Simulation summary

hexagonal HfV (P-6m2)
functional: LAK
magnetic moment per atom: 0.68 μB per atom

trigonal AuIn₂Sb₂ (P-3m1), at 2 GPa
functional: DFT-PBE
calculated band-gap energy: 0.00 eV

2H beta-gallium(II) selenide, sheared by +3.38% between the [1-100] and [0001] axes
functional: PBE+D3(BJ)
calculated band-gap energy: 0.83 eV
expt.: unstrained GaSe (hexagonal, P63/mmc): band gap = 2.09 eV

trigonal Hg₃SSeTe (P3m1)
functional: DFT-PBE
remark: doubtful: the k-mesh, or the interpolation on it, may be too coarse
Voigt–Reuss–Hill shear modulus: 11.31 GPa
Young's modulus E in the Hill approximation: 31.04 GPa
elastic stiffness c11: 57.93 GPa
elastic stiffness c12: 34.61 GPa
Poisson's ratio νH in the Hill approximation: 0.372
longitudinal acoustic velocity (polycrystalline average): 2.741 km/s

monoclinic SrCu₂N₂ (P2/m), -1.5% biaxial strain parallel to (010)
functional: r2SCAN+D3(BJ)
mean density of states in a window of roughly ±0.2 eV centred on EF: 0.644 states/eV per atom

NbSSe, sheet, +0.5% biaxial strain in its plane
functional: DFT (r2SCAN)
mean density of states in a window of roughly ±0.2 eV centred on EF: 0.935 states/eV per atom

hexagonal rubidium nickel fluoride
functional: PBE+U
calculated gap between occupied and unoccupied bands at the sampled k-points (may overestimate the band gap, reported as 0 below 0.1 eV): 5.64 eV

tetragonal Sr₂ZrTiO₆ (P4/mbm)
functional: PBE+U
remark: doubtful
hole effective mass (harmonic mean over directions): 0.796 m_0

orthorhombic H₂MnFeO₄ (Pmc2₁), uniaxial [010] strain of -0.5%
functional: DFT-PBEsol
mean density of states in a window of roughly ±0.4 eV centred on EF: 0.401 states/eV per atom
spin polarization around the Fermi energy: -52.00 %
max. atomic spin moment ms: 3.478 μB
strain energy: 0.158 meV per atom
axial stress under uniaxial loading (tensile positive): -0.762 GPa

Co3Sn3Si (Cm)
functional: PET-OMat-S (machine-learned potential)
lowest optical-branch frequency at the BZ center (negative for an imaginary mode): 84.90 cm^-1

orthorhombic Ru₂Ga (Cmmm), with the lattice vectors of Fe₂Ga
functional: DFT-PBEsol
mean density of states in a window of roughly ±0.4 eV centred on EF: 0.789 states/eV per atom

cubic tungsten(VI) oxide, uniaxial [001] strain of +1.6%
functional: DFT (LDA)
remark: without LO-TO splitting
maximum zone-center phonon frequency (no LO-TO splitting): 602 cm^-1